{"compound": "trigonal Pt2Al3", "space_group": "P-3m1", "system": "0.2 at% Pt above stoichiometry", "method": "r²SCAN + dilute-defect thermodynamics", "remark": "this method missed its lab check on diffusion in compounds", "effective diffusion activation energy, Al vacancy mechanism, c direction, 300 °C, including vacancy formation and migration [eV]": 2.03, "Q_eff (Al interstitial, ∥ c, 300 °C), formation plus migration [eV]": 3.16}
{"compound": "orthorhombic Al3Ni", "space_group": "Pnma", "system": "0.2 at% Ni above stoichiometry", "method": "PBEsol + dilute-defect thermodynamics", "remark": "the same calculation in r2SCAN missed its lab check on diffusion in compounds", "effective diffusion activation energy, Al vacancy mechanism, c direction, 300 °C, including vacancy formation and migration [eV]": 1.67, "Q_eff (Al interstitial, ∥ c, 300 °C), formation plus migration [eV]": 2.99, "Q_eff (Ni interstitial, ∥ c, 300 °C), formation plus migration [eV]": 1.72}
{"compound": "Ru2Al3", "space_group": "I4/mmm", "system": "0.2 at.% excess Al", "method": "PBEsol + dilute-defect thermodynamics", "remark": "the same calculation in r2SCAN missed its lab check on diffusion in compounds; a lower path may exist; uses lower magnetic states in which it wasn't relaxed", "effective diffusion activation energy, Al vacancy mechanism, c direction, 300 °C, including vacancy formation and migration [eV]": 4.97, "effective diffusion activation energy, Ru vacancy mechanism, c direction, 300 °C, including vacancy formation and migration [eV]": 7.45, "Q_eff ∥ c (300 °C, Ru antisite-vacancy pair, formation + migration) [eV]": 8.65, "Q2V,eff (∥ c, 300 °C), E_f,2V + Em,2V [eV]": 5.56, "Q_eff (Al interstitial, ∥ c, 300 °C), formation plus migration [eV]": 6.25, "Q_eff (Ru interstitial, ∥ c, 300 °C), formation plus migration [eV]": 7.57}